Calculated properties

According to rev-vdW-DF2, the band of the bend of SiH bonded to three Si (6 modes per cell) at the reacting site before the step Cl* + H* → HCl(g) (at two bonded surface atoms (Si-Cl and Si-H)) on otherwise H-terminated Si(110) (1.3 nm² supercell) (remark: not checked against measurements) has an IR intensity per cell with the field normal to the surface of 3.7 km/mol.

According to GGA-PBEsol, the band of the skeletal bend at Si bonded to C and three O (mixed with the antisymmetric Si-O stretch of O bonded to C and Si; one mode per cell) at the reacting site after the step O-H* + Si(nPr)(OMe)3 → O-Si(nPr)(OMe)2* + MeOH on a-SiO₂ (4.1 OH/nm²) (1.5 nm² supercell) (remark: not checked against measurements; one small patch, and a learned potential made the glass; the product may have lower forms; rough, from few k-points) has a total in-plane IR intensity per cell (both components added) of 170 km/mol.